Calculated properties

Cr₂La₂GeO₉ (space group C2/m, No. 12) was studied in PBE+U, where its mean atomic volume equals 12.7 Å^3/atom. SnInCu (space group I4mm, No. 107) (at 3 GPa) was studied in PET-OMat-S (machine-learned potential), where its mean atomic volume equals 20.3 Å^3/atom.